crystal, functional, remark, result
single Co atom adsorbed at the B step edge (triangular microfacet) of Ti(0001), transition-state theory on RPBE with PBEsol's prefactor, "the same calculation in r2SCAN+rVV10 missed its lab check on barriers; the prefactor is assumed, and may be tenfold off; only a scale, as the barrier is under 3 kT", step-edge diffusion hop rate per path along the lower side of the step at 250 °C 2.5e+11 s⁻¹; step-edge diffusion hop rate per path along the lower side of the step at 400 °C 4.3e+11 s⁻¹
single Fe atom adsorbed at the B step edge (triangular microfacet) of Cu(111), transition-state theory on PBEsol with r2SCAN+rVV10's prefactor, the same calculation in r2SCAN+rVV10 missed its lab check on barriers, step-edge diffusion hop rate per path along the lower side of the step at 25 °C 420000 s⁻¹; step-edge diffusion hop rate per path along the lower side of the step at 100 °C 1e+07 s⁻¹; step-edge diffusion hop rate per path along the lower side of the step at 250 °C 3.8e+08 s⁻¹; step-edge diffusion hop rate per path along the lower side of the step at 400 °C 2.8e+09 s⁻¹
"one Rh adatom at the A step of Ag(111), the step with a square microfacet", transition-state theory on RPBE with r2SCAN+rVV10's prefactor, "the same calculation in r2SCAN+rVV10 missed its lab check on barriers; the adatom is metastable, as it's lower once it enters or rearranges the surface", step-edge diffusion hop rate per path along the lower side of the step at 25 °C 8600 s⁻¹; step-edge diffusion hop rate per path along the lower side of the step at 100 °C 470000 s⁻¹; step-edge diffusion hop rate per path along the lower side of the step at 250 °C 4.6e+07 s⁻¹; step-edge diffusion hop rate per path along the lower side of the step at 400 °C 5.8e+08 s⁻¹
single Fe adatom at a close-packed step on vicinal Mo(110), transition-state theory on r2SCAN+rVV10, this method missed its lab check on barriers; the slab's magnetism may be an artefact, step-edge diffusion hop rate per path along the lower side of the step at 25 °C 6300 s⁻¹; step-edge diffusion hop rate per path along the lower side of the step at 100 °C 350000 s⁻¹; step-edge diffusion hop rate per path along the lower side of the step at 250 °C 3.3e+07 s⁻¹; step-edge diffusion hop rate per path along the lower side of the step at 400 °C 4.2e+08 s⁻¹
"one Zr adatom at the A step of Re(0001), the step with a square microfacet", transition-state theory on PBEsol with r2SCAN+rVV10's prefactor, the same calculation in r2SCAN+rVV10 missed its lab check on barriers, step-edge diffusion hop rate per path along the lower side of the step at 25 °C 2.5e+09 s⁻¹; step-edge diffusion hop rate per path along the lower side of the step at 100 °C 1e+10 s⁻¹; step-edge diffusion hop rate per path along the lower side of the step at 250 °C 4.7e+10 s⁻¹; step-edge diffusion hop rate per path along the lower side of the step at 400 °C 1.1e+11 s⁻¹
single Pt atom adsorbed at the B step edge (triangular microfacet) of Al(111), transition-state theory on r2SCAN+rVV10, "this method missed its lab check on barriers; the adatom is metastable, as it's lower once it enters or rearranges the surface; the prefactor is assumed, and may be tenfold off", step-edge diffusion hop rate per path along the lower side of the step at 25 °C 500 s⁻¹; step-edge diffusion hop rate per path along the lower side of the step at 100 °C 44000 s⁻¹; step-edge diffusion hop rate per path along the lower side of the step at 250 °C 7e+06 s⁻¹; step-edge diffusion hop rate per path along the lower side of the step at 400 °C 1.2e+08 s⁻¹
single In adatom at a close-packed step on vicinal Nb(110), transition-state theory on PBEsol, the same calculation in r2SCAN+rVV10 missed its lab check on barriers, step-edge diffusion hop rate per path along the lower side of the step at 25 °C 4.8e+07 s⁻¹; step-edge diffusion hop rate per path along the lower side of the step at 100 °C 4e+08 s⁻¹; step-edge diffusion hop rate per path along the lower side of the step at 250 °C 4.4e+09 s⁻¹; step-edge diffusion hop rate per path along the lower side of the step at 400 °C 1.7e+10 s⁻¹
single Bi atom adsorbed at the B step edge (triangular microfacet) of Zn(0001), transition-state theory on PBEsol with r2SCAN+rVV10's prefactor, "the same calculation in r2SCAN+rVV10 missed its lab check on barriers; the adatom is metastable, as it's lower once it enters or rearranges the surface", step-edge diffusion hop rate per path along the lower side of the step at 25 °C 4.4e+06 s⁻¹; step-edge diffusion hop rate per path along the lower side of the step at 100 °C 5.6e+07 s⁻¹; step-edge diffusion hop rate per path along the lower side of the step at 250 °C 1e+09 s⁻¹; step-edge diffusion hop rate per path along the lower side of the step at 400 °C 5e+09 s⁻¹
single Ti adatom at a close-packed step on vicinal Ir(100), transition-state theory on PBEsol with r2SCAN+rVV10's prefactor, the same calculation in r2SCAN+rVV10 missed its lab check on barriers, step-edge diffusion hop rate per path along the lower side of the step at 25 °C 0.26 s⁻¹; step-edge diffusion hop rate per path along the lower side of the step at 100 °C 120 s⁻¹; step-edge diffusion hop rate per path along the lower side of the step at 250 °C 140000 s⁻¹; step-edge diffusion hop rate per path along the lower side of the step at 400 °C 7e+06 s⁻¹
single Nb adatom at a close-packed step on vicinal W(110), transition-state theory on r2SCAN+rVV10, this method missed its lab check on barriers; the slab's magnetism may be an artefact, step-edge diffusion hop rate per path along the lower side of the step at 25 °C 1.5 s⁻¹; step-edge diffusion hop rate per path along the lower side of the step at 100 °C 450 s⁻¹; step-edge diffusion hop rate per path along the lower side of the step at 250 °C 290000 s⁻¹; step-edge diffusion hop rate per path along the lower side of the step at 400 °C 1e+07 s⁻¹
"one Ni adatom at the A step of Au(111), the step with a square microfacet", transition-state theory on RPBE with r2SCAN+rVV10's prefactor, the same calculation in r2SCAN+rVV10 missed its lab check on barriers, step-edge diffusion hop rate per path along the lower side of the step at 25 °C 170 s⁻¹; step-edge diffusion hop rate per path along the lower side of the step at 100 °C 21000 s⁻¹; step-edge diffusion hop rate per path along the lower side of the step at 250 °C 5.3e+06 s⁻¹; step-edge diffusion hop rate per path along the lower side of the step at 400 °C 1.1e+08 s⁻¹
"one Zr adatom at the A step of Ni(111), the step with a square microfacet", transition-state theory on r2SCAN+rVV10 with RPBE's prefactor, "this method missed its lab check on barriers; only a scale, as the barrier is under 3 kT", step-edge diffusion hop rate per path along the lower side of the step at 400 °C 1.8e+11 s⁻¹
"one Mn adatom at the A step of Pd(111), the step with a square microfacet", transition-state theory on RPBE with PBEsol's prefactor, the same calculation in r2SCAN+rVV10 missed its lab check on barriers; the slab's magnetism may be an artefact, step-edge diffusion hop rate per path along the lower side of the step at 25 °C 1.4e+06 s⁻¹; step-edge diffusion hop rate per path along the lower side of the step at 100 °C 2.9e+07 s⁻¹; step-edge diffusion hop rate per path along the lower side of the step at 250 °C 8.6e+08 s⁻¹; step-edge diffusion hop rate per path along the lower side of the step at 400 °C 5.7e+09 s⁻¹
a single Al adatom at a B step (with a triangular microfacet) of Pt(111), transition-state theory on RPBE with PBEsol's prefactor, the same calculation in r2SCAN+rVV10 missed its lab check on barriers, step-edge diffusion hop rate per path along the lower side of the step at 25 °C 8.5e+08 s⁻¹; step-edge diffusion hop rate per path along the lower side of the step at 100 °C 4.4e+09 s⁻¹; step-edge diffusion hop rate per path along the lower side of the step at 250 °C 2.9e+10 s⁻¹; step-edge diffusion hop rate per path along the lower side of the step at 400 °C 8.2e+10 s⁻¹
"one Au adatom at the A step of Hf(0001), the step with a square microfacet", transition-state theory on RPBE with PBEsol's prefactor, the same calculation in r2SCAN+rVV10 missed its lab check on barriers; the slab's magnetism may be an artefact, step-edge diffusion hop rate per path along the lower side of the step at 25 °C 560000 s⁻¹; step-edge diffusion hop rate per path along the lower side of the step at 100 °C 1.1e+07 s⁻¹; step-edge diffusion hop rate per path along the lower side of the step at 250 °C 3.5e+08 s⁻¹; step-edge diffusion hop rate per path along the lower side of the step at 400 °C 2.4e+09 s⁻¹